TM gives Pb4SSe2Te (R3m) (remark: doubtful: it includes the strain energy of another functional's geometry) a formation energy of -0.52 eV atom⁻¹. r2SCAN meta-GGA gives LaCuSi2 (R-3m, no. 166) a formation energy of -0.50 eV atom⁻¹. r2SCAN meta-GGA gives Sc2InAl2N5 (R-3m, no. 166) a formation energy of -1.37 eV atom⁻¹. GGA-PBEsol gives Mg3ZnSe2Te2 (R3m, no. 160) a formation energy of -0.89 eV atom⁻¹. HSE06 hybrid DFT gives LaAuZn2Ge (Imm2, no. 44) (remark: doubtful: it includes the strain energy of another functional's geometry) a formation energy of -0.61 eV atom⁻¹. r2SCAN meta-GGA gives MgIn2Hf3Ir6 (Immm, no. 71) a formation energy of -0.79 eV atom⁻¹. GGA-PBEsol gives YInV2O8 (I-4, no. 82) a formation energy of -2.55 eV atom⁻¹. AM05 predicts that Cs2ScInI4Br2 (P-1) (remark: doubtful: it includes the strain energy of another functional's geometry) has a formation energy of -1.40 eV atom⁻¹. GGA-PBEsol predicts that ZnScGaSe3Te (P1, no. 1) has a formation energy of -0.77 eV atom⁻¹. GGA-PBEsol predicts that Sc3Sb2Te (P-3m1, no. 164) has a formation energy of -1.08 eV atom⁻¹. HSE06 hybrid DFT gives CdSn3O4 (Amm2, no. 38) (remark: doubtful: it includes the strain energy of another functional's geometry) a formation energy of -1.10 eV atom⁻¹. HSE06 hybrid DFT predicts that RbAlSi (P-6m2, no. 187) (remark: doubtful: it includes the strain energy of another functional's geometry) has a formation energy of -0.02 eV atom⁻¹. SevenNet-l3i5 (machine-learned potential) predicts that BeAu2I3Br (Cm) has a formation energy of -0.40 eV atom⁻¹. r2SCAN+D3(BJ) predicts that Sr3CaSiGeO8 (C2, no. 5) has a formation energy of -3.04 eV atom⁻¹. MACE-MPA-0 (machine-learned potential) gives Ba6Se3Te2S (C2/m, no. 12) a formation energy of -1.95 eV atom⁻¹. PET-OMat-S (machine-learned potential) predicts that AcAg2BS4 (I222, no. 23) has a formation energy of -0.87 eV atom⁻¹. MS-B86bl predicts that MgY2B6 (P6/mmm) has a formation energy of -0.42 eV atom⁻¹. HSE06 hybrid DFT predicts that VPd2Ag (P4/mmm, no. 123) (remark: doubtful: it includes the strain energy of another functional's geometry) has a formation energy of -0.21 eV atom⁻¹. r2SCAN meta-GGA predicts that MgPd2Ga (Fm-3m, no. 225) has a formation energy of -0.72 eV atom⁻¹. GGA-PBEsol gives Cu2Al (P-3m1, no. 164) a formation energy of -0.21 eV atom⁻¹. In experiments on Cu2Al (γ), the formation enthalpy is -68.9 kJ/mol. r2SCAN+rVV10 gives Pd4Ga (Cmmm, no. 65) a formation energy of -0.32 eV atom⁻¹. PET-OMat-S (machine-learned potential) gives NbTiCN (P-6m2) a formation energy of -0.79 eV atom⁻¹. HSE06 hybrid DFT predicts that CaMg2Pd3 (P4/mmm, no. 123) has a formation energy of -0.79 eV atom⁻¹. HSE06 hybrid DFT predicts that Mo3Cu (Pm-3n, no. 223) has a formation energy of 0.26 eV atom⁻¹.